Formula  Symmetry  System  observed  Functional  Remark  Result
InGaZnO4  P2/m  N on O's site next to a vacancy of O, Ga and Zn ordered in rows, charge -1, C1 symmetry  -  RPBE at r2SCAN's lattice  -  average N–Ga bond length over 2 bonds to the defect N 1.875 angstrom
amorphous In-Ga-Zn oxide (In:Ga:Zn = 1:3:6)  -  O atom (bonded to 2 Ga and 2 Zn at 1.83 to 2.43 Å), defect-free, quenched sample 4  -  r2SCAN with semicore states  such values missed their lab check; a learned potential made the glass  NQCC C_Q for ¹⁷O 3.72 MHz
tantalum arsenide (TaAs)  I41md, no. 109  unsupported (001) film with a thickness of 1.76 nm, made, 12-atomic-layer slab, asymmetrically terminated with tantalum on top, at 300 K, conduction along the high-conductance in-plane <100> axis  -  PBEsol on rescaled r2SCAN geometries  not checked against measurements  conductance per unit width in the ballistic limit (Fermi energy shifted by -0.2 eV) 9.72 G₀/nm; conductance per unit width in the ballistic limit (Fermi energy shifted by -0.1 eV) 9.81 G₀/nm; conductance per unit width in the ballistic limit (Fermi energy shifted by +0.1 eV) 6.53 G₀/nm; conductance per unit width in the ballistic limit (Fermi energy shifted by +0.2 eV) 5.60 G₀/nm
eta2-CuAl  C2/m  (101) top surface, current along [010], single crystal with fully diffuse surfaces  -  r2SCAN + a Boltzmann size-effect model  not checked against measurements; its bulk resistivity comes from a calculation that missed its lab check  ρ_film (5 nm, 295 K) 12.2 μΩ cm; ρ_film (10 nm, 295 K) 8.62 μΩ cm; ρ_film (20 nm, 295 K) 6.46 μΩ cm
bare TiN(100)  -  reaction Ru(EtCp)(dmpd) → Ru(dmpd)* + EtCp* (Ru(EtCp)(dmpd) = (2,4-dimethylpentadienyl)(ethylcyclopentadienyl)ruthenium) at a full inhibitor layer of pyridine (bound by pyridine → C5H4N* + ½ H2; 4.5 per nm²), less one molecule per cell,, 1.78 nm² cell, gas at 10 Pa  -  transition-state theory on rev-vdW-DF2//r2SCAN+rVV10  not checked against measurements; from a constrained structure, not a true saddle; its electronic state is in doubt; with estimated vibrations  E_a(from adsorbed state, 250 °C) in the Arrhenius rate law 6.36 eV; lg(k/s⁻¹) for the reaction starting from the adsorbed state, 250 °C -47.4
Si3Ge (space group P-4m2) in which Ga replaces 3.12% of the Ge atoms (3.8×10²⁰ cm⁻³)  -  non-SOC calculation, ordered alloy host at its undoped r2SCAN lattice constants, periodic neutral impurity array  -  DFT (r2SCAN)  the same calculation in HSE06 missed its lab check  theoretical band-gap change ΔE_g for jellium hole doping of the pure host to the same carrier concentration 0.008 eV; optical mass of the pristine host at the same hole density with compensating jellium 0.324 m₀; unscreened plasma energy of the pristine host with as many holes and a uniform compensating background charge 1.27 eV
an antiparallel bilayer of SnS2 on H-MoTe2 in AbA CbA stacking  -  sites lettered from the bottom, anions in capitals, strained to a common lattice  -  rev-vdW-DF2  not checked against measurements; sensitive to the choice of valence shells  energy measured from that of the AbA BaC registry 7.09 meV per unit cell; d_int (distance between the layers' facing atomic planes) 3.131 angstrom
loss of a C atom from CCHCC* to the Rh(211) surface, leaving CCHC* + C*  -  -  -  r2SCAN+rVV10//rev-vdW-DF2  not checked against measurements; the slab's lower magnetic state isn't used  ΔE_r (each adsorbed species calculated separately) -0.74 eV
copper (Cu)  Fm-3m, no. 225  (465) surface plane, unreconstructed (111) vicinal  Cu (Fm-3m): work function 4.7 eV (photoelectric)  LDA on rescaled PBEsol geometries  not checked against measurements  workfunction 5.00 eV
AlMe3 adsorbed on hydroxylated hexagonal La2O3(0001), with 10.0 OH per nm²  -  0.83 intact molecules per nm²  -  RPBE-D3//r2SCAN+rVV10  not checked against measurements; one of several forms of this termination; the surface is metastable, as it has a lower form; a bond of the surface opens  binding energy relative to ½ Al2Me6(g) (negative = more stable than the free dimer) -1.39 eV
gas-phase dissociative ionization e⁻ + Ru(CO)(PMe3) → Ru(PMe3) + CO⁺ + 2 e⁻  -  -  -  B2GP-PLYP-D3(BJ)//ωB97X-D3(BJ)  not checked against measurements; a ground state's spin is unsure; spin-contaminated  minimum energy thermochemically required for the reaction at 0 K 16.84 eV
gas-phase reaction SiF3(NHtBu) → SiF3(NH2) + Me2C=CH2  -  -  -  transition-state theory on ωB97M-V//PBE0-D3(BJ)  not checked against measurements  lg(k∞/s⁻¹) at T = 200 °C -17.4; lg(k∞/s⁻¹) at T = 300 °C -12.0; lg(k∞/s⁻¹) at T = 400 °C -8.1
the aqueous cleavage of the Si-C bond of Si(OH)2F-CH2SiH3 (a cluster model of SiC or SiCO) by HF2⁻  -  3 further explicit waters, etchant at 1 mol/L, associative path  -  r2SCAN-D4/SMD//B3LYP-D4  this method missed its lab check  largest free energy barrier at 25 °C measured from the reactants or any preceding minimum 121.5 kJ/mol; log10 of the per-bond transition state theory rate in s⁻¹ at 25 °C in 1 M etchant -8.5
bcc W(110)/F (12.3 atoms/nm²)/bcc W(110) interface  -  from bottom to top, no twist between close-packed directions  -  RPBE  the same calculation in r2SCAN missed its lab check; an idealized interface; the parted faces rebuild  smallest work of separation among the possible fracture planes 0.65 J m-2
Si:HfO2, monoclinic P21/c, with Si on 6.25% of cation sites and uncompensated V_O on 3.12% of O sites  -  zero stress, one Hf30Si2O62 special quasirandom structure (SQS)  -  r2SCAN+rVV10  -  beta angle of the monoclinic unit cell 99.4 degrees; unit-cell volume per cation site 34.05 Å³
zinc-blende InP  F-43m  O on P's site, charge -1, no free-carrier scattering, 1e20 defects/cm³  -  HSE06 (partly with r2SCAN force constants) + T-matrix and Boltzmann transport  the same calculation in r2SCAN missed its lab check on dopants that give free carriers; from a small supercell, whose images affect the defect strongly  lattice thermal conductivity at room temperature with defect scattering from the mass difference only 69.1 W m-1 K-1
gas-phase dissociative ionization e⁻ + MnCpF → MnCp + F⁺ + 2 e⁻  -  -  -  B2GP-PLYP-D3(BJ)//ωB97X-D3(BJ)  not checked against measurements  minimum energy thermochemically required for the reaction at 0 K 22.81 eV
iodine loss from adsorbed SiFI (SiFI* → SiF* + I*) on the Ni/Si-terminated NiSi(010) slab with bulk axes b < a < c  -  -  -  r2SCAN+rVV10//rev-vdW-DF2  not checked against measurements  ΔE_r (each adsorbed species calculated separately) -0.32 eV
V_O near the Si4O5N2/Si(001) interface  -  at a depth of 2.8 Å in amorphous Si4O5N2 from interface 1, 2-fold coordinated by Si  -  hybrid DFT (HSE06)  one site in one model; one charge is only metastable; includes a wider rearrangement of the stack; not converged with the cell's size; this method missed its lab check  +2/0 CTL with respect to the VBM of Si -0.56 eV; E_CBM(Si) − ε(+2/0) 1.69 eV; (+2/0) charge transition level above the a-Si4O5N2 VBM 1.84 eV; E_CBM(a-Si4O5N2) − ε(+2/0) 4.16 eV; +1/0 CTL with respect to the VBM of Si -0.84 eV; E_CBM(Si) − ε(+1/0) 1.97 eV
HZO (HfZrO4)  P21, no. 4  W_Zr defect, chemically ordered alloy  -  DFT (r2SCAN)  -  closest tungsten–oxygen distance, charge state -4 2.05 angstrom; distance of the W atom from the lattice site, charge -4 0.83 angstrom
gaseous ReO(NMe2)  -  name: (dimethylamido)oxorhenium  -  ωB97M-V//ωB97X-D3(BJ)  -  rhenium 6s content of the orbital vacated by vertical electron removal 49 %; rhenium 5d content of the orbital vacated by vertical electron removal 44 %; oxygen 2p content of the orbital vacated by vertical electron removal 5 %; √⟨r²⟩ of the orbital emptied upon vertical ionization 1.6 angstrom
Pt(111) surface with a cyclopentadienyl adlayer  -  slab cell with a surface area of 1.69 nm²  -  r2SCAN+rVV10//rev-vdW-DF2  not checked against measurements; lies above a mixture of thinner and denser layers in rev-vdW-DF2  average formation energy per adsorbate with respect to CH4 and H2 gases, 3.5 adsorbates/nm² 5.30 eV
neutral Kr atom interacting with a neutral Hg atom in vacuum  -  most stable electronic state found within the spin-unrestricted approach  -  scalar-relativistic ωB97M-V  unlike r2SCAN's  twice the total spin projection (2S_z) at 0.35 Å 2; twice the total spin projection (2S_z) at 0.45 Å 2; twice the total spin projection (2S_z) at 0.7 Å 0.00
reaction SiF* → F* + Si* on Si-terminated C49-TiSi2(021) (axes a < c < b)  -  -  -  harmonic transition-state theory on optB88-vdW//rev-vdW-DF2  the same calculation in rev-vdW-DF2 missed its lab check on barriers; the surface itself rearranges  200 °C forward rate constant, log10(k/s⁻¹) 2.6; 300 °C forward rate constant, log10(k/s⁻¹) 4.4; 400 °C forward rate constant, log10(k/s⁻¹) 5.6; log10 of the reverse rate coefficient in s⁻¹ per surface site at 300 °C, for unit coverages of the reacting species 5.4